First-principles data

An In atom (bonded to 5 O and 1 H; to 6 O without the defect; 2.30 Å from the defect) at an O vacancy holding one H (charge +1; as H on metal; the missing O was bonded to 2 In and 1 Ga; nearest metals Ga at 1.8 Å, In at 2.2 Å, In at 2.3 Å, In at 3.6 Å and Ga at 3.7 Å) in non-crystalline In–Ga–Zn oxide with [In]:[Ga]:[Zn] = 3:2:1 was studied in r2SCAN (remark: not checked against measurements; a learned potential made the glass; without the cell's charged background, about 0.2 eV higher per unit of positive charge; with the core hole its sign may differ), where its initial-state In 1s binding-energy shift (relative to its element's mean in the defect-free film) equals 0.07 eV and its initial-state In 1s binding-energy shift (relative to the same atom without the defect) equals 0.56 eV.
An In atom (bonded to 6 O; 3.72 Å from the defect) at interstitial H (charge -1; as H on metal; nearest metals Zn at 1.6 Å, Zn at 2.4 Å, In at 2.7 Å, In at 3.3 Å and In at 3.4 Å) in amorphous indium-zinc oxide (2:1 In:Zn) was studied in r2SCAN (remark: not checked against measurements; a learned potential made the glass; usually not the lowest form at this charge; without the cell's charged background, about 0.2 eV higher per unit of positive charge; with the core hole its sign may differ), where its initial-state In 1s binding-energy shift (relative to its element's mean in the defect-free film) equals -0.39 eV and its initial-state In 1s binding-energy shift (relative to the same atom without the defect) equals -0.11 eV.
An In atom (bonded to 6 O; 3.85 Å from the defect) at an O vacancy holding one H (charge +1; as H on metal; the missing O was bonded to 2 In and 2 Zn; nearest metals Zn at 1.7 Å, Zn at 1.8 Å, In at 2.5 Å, In at 2.7 Å and Zn at 3.6 Å) in non-crystalline In–Ga–Zn oxide with [In]:[Ga]:[Zn] = 3:1:1 was studied in r2SCAN (remark: not checked against measurements; a learned potential made the glass; without the cell's charged background, about 0.2 eV higher per unit of positive charge; with the core hole its sign may differ), where its initial-state In 1s binding-energy shift (relative to its element's mean in the defect-free film) equals 0.08 eV and its initial-state In 1s binding-energy shift (relative to the same atom without the defect) equals 0.16 eV.
An In atom (bonded to 5 O; 3.95 Å from the defect) at an O vacancy (charge +2; the missing O was bonded to 3 In; nearest metals In at 2.3 Å, In at 2.4 Å, In at 2.4 Å, In at 3.2 Å and In at 3.5 Å) in amorphous indium-zinc oxide (5:1 In:Zn) was studied in r2SCAN (remark: not checked against measurements; a learned potential made the glass; without the cell's charged background, about 0.2 eV higher per unit of positive charge; with the core hole its sign may differ), where its initial-state In 1s binding-energy shift (relative to its element's mean in the defect-free film) equals 0.20 eV and its initial-state In 1s binding-energy shift (relative to the same atom without the defect) equals 0.22 eV.
Within r2SCAN, an In atom (bonded to 5 O; to 6 O without the defect; 1.96 Å from the defect) at an O vacancy with one H 2.9 Å away (charge -1; as H on metal; the missing O was bonded to 3 In; the metals nearest to the vacant site are In at 1.9 Å, In at 1.9 Å, In at 2.0 Å, Zn at 2.9 Å and Ga at 3.5 Å) in InGaZnO4 (amorphous, quench rate = 3 K/ps) (remark: not checked against measurements; a learned potential made the glass; metals trap two of the electrons, and in HSE06 such forms are almost never as stable as charge +1; includes a lasting rearrangement of the glass; without the cell's charged background, about 0.2 eV higher per unit of positive charge; with the core hole its sign may differ) is found to have an initial-state In 1s binding-energy shift (relative to its element's mean in the defect-free film) of 0.00 eV and an initial-state In 1s binding-energy shift (relative to the same atom without the defect) of 0.62 eV.
Within r2SCAN, an In atom (neighbours O at 2.06, 2.11, 2.13, 2.15 and 2.22 Å; nearest metal Ga at 2.99 Å) in amorphous indium-gallium oxide (1:2 In:Ga) (defect-free, quenched sample 5) (remark: not checked against measurements; a learned potential made the glass) is found to have an initial-state In 1s binding-energy shift (relative to its element's mean in the defect-free film) of 0.22 eV.
An In atom (bonded to 6 O; 2.83 Å from the defect) at interstitial H (charge -1; as a hydroxyl; nearest metals In at 2.6 Å, In at 2.7 Å, In at 2.8 Å, In at 2.8 Å and In at 2.9 Å) in amorphous In2O3 (a-In2O3) was studied in r2SCAN (remark: not checked against measurements; a learned potential made the glass; metals trap two of the electrons, and in HSE06 such forms are almost never as stable as charge +1; includes a lasting rearrangement of the glass; without the cell's charged background, about 0.2 eV higher per unit of positive charge; with the core hole its sign may differ), where its initial-state In 1s binding-energy shift (relative to its element's mean in the defect-free film) equals 0.28 eV and its initial-state In 1s binding-energy shift (relative to the same atom without the defect) equals 0.16 eV.